MgNb2Se4 in C2/m by r2SCAN meta-GGA => Nb 4d orbital occupancy per atom 4.1, Nb 4d-band center vs. E_F (occupied states) -2.61 eV, Se 4p orbital occupancy per atom 4.6, Se 4p-band center vs. E_F (occupied states) -3.50 eV
K4Re2OCl10 in I4/mmm by r2SCAN+rVV10 => K 3p orbital occupancy per atom 6.0, mean energy of the filled potassium 3p states measured from the valence band edge -13.04 eV, Re 5d orbital occupancy per atom 4.9, mean energy of the filled rhenium 5d states measured from the valence band edge -3.20 eV, O 2p orbital occupancy per atom 4.8, mean energy of the filled oxygen 2p states measured from the valence band edge -5.11 eV
Si3C in P-4m2 by r2SCAN meta-GGA => Si 3p orbital occupancy per atom 2.6, Si 3p-band center vs. E_F (occupied states) -4.85 eV, C 2p orbital occupancy per atom 3.6, C 2p-band center vs. E_F (occupied states) -5.13 eV
Hg5Te4Se in R3m by r2SCAN+rVV10 => Hg 5d orbital occupancy per atom 10, Hg 5d-band center vs. E_F (occupied states) -7.08 eV, Te 5s orbital occupancy per atom 1.9, Te 5s-band center vs. E_F (occupied states) -11.38 eV, Te 5p orbital occupancy per atom 4.8, Te 5p-band center vs. E_F (occupied states) -2.52 eV
SrCaAu2 in P4/mmm by r2SCAN meta-GGA => Au 5d orbital occupancy per atom 9.9, Au 5d-band center vs. E_F (occupied states) -4.71 eV
CoNi3Ge2 in P-1 by r2SCAN meta-GGA => Ge 4p orbital occupancy per atom 3.1, Ge 4p-band center vs. E_F (occupied states) -4.35 eV
Li6CrF12 in R-3 by r2SCAN meta-GGA => Cr 3d orbital occupancy per atom 3.6, mean energy of the filled chromium 3d states measured from the valence band edge -5.47 eV, F 2p orbital occupancy per atom 5.6, mean energy of the filled fluorine 2p states measured from the valence band edge -2.04 eV
Sr2Au4InSn3 in P-4m2 by r2SCAN meta-GGA => Au 5d orbital occupancy per atom 9.7, Au 5d-band center vs. E_F (occupied states) -4.97 eV, In 5s orbital occupancy per atom 1.4, In 5s-band center vs. E_F (occupied states) -5.54 eV, In 5p orbital occupancy per atom 2.4, In 5p-band center vs. E_F (occupied states) -3.11 eV
Ba2AlUS6 in Fm-3m by r2SCAN meta-GGA => S 3p orbital occupancy per atom 4.8, mean energy of the filled sulfur 3p states measured from the valence band edge -2.32 eV
BaPd3Sb2 in C2/m by r2SCAN meta-GGA => Sb 5p orbital occupancy per atom 3.7, Sb 5p-band center vs. E_F (occupied states) -3.29 eV
Sr5Ga4 in C2/m by r2SCAN meta-GGA => Ga 4s orbital occupancy per atom 1.4, Ga 4s-band center vs. E_F (occupied states) -5.77 eV, Ga 4p orbital occupancy per atom 3.0, Ga 4p-band center vs. E_F (occupied states) -1.30 eV
Ba4YFe3O12 in P-1 by r2SCAN+U => Ba 5p orbital occupancy per atom 5.9, mean energy of the filled barium 5p states measured from the valence band edge -11.36 eV, Y 4d orbital occupancy per atom 1.4, mean energy of the filled yttrium 4d states measured from the valence band edge -3.18 eV, Fe 3d orbital occupancy per atom 5.7, mean energy of the filled iron 3d states measured from the valence band edge -5.75 eV
KLuP2S6 in P-1 by r2SCAN meta-GGA => S 3p orbital occupancy per atom 4.6, mean energy of the filled sulfur 3p states measured from the valence band edge -2.13 eV
Rb2Pd(IO3)6 in R-3 by r2SCAN meta-GGA => O 2p orbital occupancy per atom 4.9, mean energy of the filled oxygen 2p states measured from the valence band edge -2.22 eV
Ti12IrIn3 in P4/mmm by r2SCAN meta-GGA => Ti 3d orbital occupancy per atom 2.9, Ti 3d-band center vs. E_F (occupied states) -1.50 eV, Ir 5d orbital occupancy per atom 7.9, Ir 5d-band center vs. E_F (occupied states) -3.54 eV, In 5s orbital occupancy per atom 1.2, In 5s-band center vs. E_F (occupied states) -6.37 eV
WFe14Al in P4/mmm by r2SCAN meta-GGA => W 5d orbital occupancy per atom 5.1, W 5d-band center vs. E_F (occupied states) -3.35 eV, Fe 3d orbital occupancy per atom 6.8, Fe 3d-band center vs. E_F (occupied states) -2.46 eV, Al 3p orbital occupancy per atom 2.8, Al 3p-band center vs. E_F (occupied states) -3.66 eV